Computed values

Pd3Mg2Y (P4/mmm, no. 123) was studied in r2SCAN, where its ρ × λ (worst axis) equals 11.6 ×10⁻¹⁶ Ω m².

Y2BaK7B15O30 (R32, no. 155) was studied in r2SCAN shifted to the HSE06 gap, where its RI (long-wavelength limit) equals 1.54, its high-frequency dielectric constant equals 2.37, its index of refraction n for 589 nm light equals 1.55, its Δn (long-wavelength limit) equals 0.007, its birefringence (λ = 589 nm) equals 0.008 and its constringence equals 70.

Within r2SCAN+rVV10, C9H10N4O2S (P-1, no. 2) is found to have an average atomic basin volume of carbon from Bader analysis of 7.9 Å³, an average atomic basin volume of hydrogen from Bader analysis of 5.2 Å³, an average atomic basin volume of oxygen from Bader analysis of 16.3 Å³, an average atomic basin volume of nitrogen from Bader analysis of 15.9 Å³ and an average atomic basin volume of sulfur from Bader analysis of 24.4 Å³.

Within r2SCAN, B2 ThSe is found to have a color coordinate L* of 71, an a* of 7, a b* value of 17 and a C* (CIELAB color) of 18.

Within r2SCAN+rVV10, Ag4Ge2Te5 (R-3m, no. 166) is found to have a Fermi-level density of states g(EF) in the presence of SOC of 0.42 per eV per atom.

Within HSE06, Zn2AgCs2F7 (I4/mmm, no. 139) is found to have a calculated smallest valence-to-conduction band separation at the same k-point of 5.17 eV, a calculated energy gap including spin-orbit interaction of 4.96 eV and a calculated SOC-corrected minimum direct gap of 4.99 eV.

Ga3OsBa (Pm-3m, no. 221) was studied in r2SCAN, where its volume equals 22.8 Å3/atom.

BaSr6Ca (Pm-3) was studied in r2SCAN, where its shear modulus of elasticity equals 6.5 GPa, its elastic modulus (E) equals 16.3 GPa, its negative ratio of transverse to axial strain equals 0.26, its volumetric mass density equals 2.60 g/cm3, its bulk modulus equals 11.3 GPa and its universal anisotropy equals 3.0.